{"formula": "Mg2Hg", "sg": "P4/nmm", "xc": "revTPSS", "ρ_calc [g/cm3]": 6.31, "density of states at the Fermi level [per eV per atom]": 0.44}
{"formula": "AgGa3Sb2Te2", "sg": "P-4m2", "xc": "r2SCAN+rVV10", "ρ_calc [g/cm3]": 5.77, "energy above the convex hull of competing phases [meV atom⁻¹]": 23, "cohesive energy per atom [eV atom⁻¹]": 3.10}
{"formula": "tetragonal ZnNi4O5", "sg": "#87", "xc": "r2SCAN+U", "ρ_calc [g/cm3]": 6.82, "energy above the convex hull of competing phases [meV atom⁻¹]": 23}
{"formula": "Fe2TiO5", "sg": "P-1", "xc": "r2SCAN+U", "ρ_calc [g/cm3]": 4.74, "energy above the convex hull of competing phases [meV atom⁻¹]": 35, "lab value": "Fe2TiO5 (pseudobrookite, Cmcm): density = 4.39 g/cm³ (mineral specific gravity)"}
{"formula": "Ti4AlSiN2", "sg": "Amm2", "xc": "r2SCAN", "ρ_calc [g/cm3]": 4.57, "energy above the convex hull of competing phases [meV atom⁻¹]": 140, "cohesive energy per atom [eV atom⁻¹]": 5.78, "density of states at the Fermi level [per eV per atom]": 0.47}
{"formula": "cubic LaInSe2", "sg": "#227", "xc": "r2SCAN+rVV10", "ρ_calc [g/cm3]": 5.49, "energy above the convex hull of competing phases [meV atom⁻¹]": 118, "cohesive energy per atom [eV atom⁻¹]": 4.59}
{"formula": "orthorhombic CsPrZnS3", "sg": "#63", "xc": "r2SCAN+rVV10", "ρ_calc [g/cm3]": 4.20}
{"formula": "orthorhombic BeCdAs4", "sg": "#22", "xc": "r2SCAN+rVV10", "ρ_calc [g/cm3]": 5.52, "energy above the convex hull of competing phases [meV atom⁻¹]": 108, "cohesive energy per atom [eV atom⁻¹]": 2.99}